Computed values

| crystal | case | functional | remark | initial-state O 1s core-level binding energy shift relative to the O average in the defect-free film [eV] | initial-state ΔBE(O 1s) vs. the same atom without the defect [eV] |
|---|---|---|---|---|---|
| amorphous In-Ga-Zn-O (In:Ga:Zn = 10:1:1) | O atom (bonded to 4 In; 3.52 Å from the defect) at an O vacancy holding two H (charge +2; as one H on metal and a hydroxyl; the missing O was bonded to 4 In; nearest metals In at 2.1 Å, In at 2.2 Å, In at 2.3 Å, In at 2.3 Å and In at 3.4 Å) | r2SCAN | not checked against measurements; a learned potential made the glass; without the cell's charged background, about 0.2 eV higher per unit of positive charge; with the core hole its sign may differ | 0.15 | 0.11 |
| low-density a-InGaZnO₄ model with ρ = 4.75 g·cm⁻³ | O atom (bonded to 1 In, 1 Ga and 1 Zn; 2.64 Å from the defect) at an O vacancy (charge 0; the missing O was bonded to 2 In and 1 Ga; nearest metals Ga at 1.9 Å, In at 1.9 Å, In at 2.4 Å, Zn at 3.3 Å and Zn at 3.4 Å) | r2SCAN | not checked against measurements; a learned potential made the glass; the structure isn't a minimum in HSE06; with the core hole its sign may differ | -0.30 | -0.06 |
| amorphous In-Ga-Zn-O (In:Ga:Zn = 5:1:3) | O atom (bonded to 4 In; to 3 In without the defect; 3.79 Å from the defect) at an O vacancy holding one H (charge -1; as H on metal; the missing O was bonded to 3 In and 1 Zn; nearest metals In at 1.7 Å, Zn at 2.1 Å, In at 2.5 Å, In at 2.6 Å and In at 3.4 Å) | r2SCAN | not checked against measurements; a learned potential made the glass; it may ionize in a larger cell; metals trap two of the electrons, and in HSE06 such forms are almost never as stable as charge +1; without the cell's charged background, about 0.2 eV higher per unit of positive charge; with the core hole its sign may differ | 0.38 | 0.40 |